Within PET-OMAD-S (machine-learned potential), InCuBa<sub>2</sub>O<sub>3</sub>S (P4/nmm) (shear strain of +4.5% between the [110] and [001] directions) (remark: doubtful: the cells may differ in a second way, such as a distortion that only some of them made, so their differences needn't come from the stated change) is found to have an E<sub>strain</sub> of 4.706 meV atom⁻¹.
Within CHGNet 0.3.0 (machine-learned potential), hexagonal Cr<sub>2</sub>N (-2.4% [0001] uniaxial strain) is found to have an E<sub>strain</sub> of 1.701 meV atom⁻¹ and a uniaxial normal stress (compression negative) of -2.385 GPa.
Ag<sub>2</sub>CaSi<sub>2</sub> (I4/mmm) (biaxially strained by +2.4% in the (100) plane, cell otherwise fixed) was studied in SevenNet-0 (machine-learned potential), where its E<sub>strain</sub> equals 11.13 meV atom⁻¹ and its average in-plane stress (σ<sub>xx</sub> + σ<sub>yy</sub>)/2 (tensile > 0) equals 3.560 GPa.
Zn<sub>2</sub>PN<sub>3</sub> (Cmc2<sub>1</sub>) (+2% (001) biaxial strain) was studied in r²SCAN, where its E<sub>strain</sub> equals 10.01 meV atom⁻¹ and its average in-plane stress (σ<sub>xx</sub> + σ<sub>yy</sub>)/2 (tensile > 0) equals 7.592 GPa.
Cs2Cu2ZrTe4 (C222) (-2.25% biaxial strain in the (001) plane, other dimensions held) was studied in PBEsol, where its E<sub>strain</sub> equals 7.544 meV atom⁻¹ and its average in-plane stress (σ<sub>xx</sub> + σ<sub>yy</sub>)/2 (tensile > 0) equals -1.574 GPa.
Within Stillinger-Weber (force field), a freestanding sheet of MoWS<sub>3</sub>Te (+0.8% equibiaxial in-plane strain) is found to have an E<sub>strain</sub> of 1.504 meV atom⁻¹ and a mean normal membrane stress (tension positive) of 0.978 N/m.
SnPbSe<sub>2</sub> (Amm2) (+2% [010] uniaxial strain, lateral dimensions fixed) was studied in rev-vdW-DF2, where its E<sub>strain</sub> equals 2.514 meV atom⁻¹ and its uniaxial normal stress (compression negative) equals 1.564 GPa.
Within PBEsol, FeCuO<sub>2</sub> (C2/m) (biaxially strained by +2.4% in the (001) plane, cell otherwise fixed) (remark: doubtful) is found to have an E<sub>strain</sub> of 6.834 meV atom⁻¹.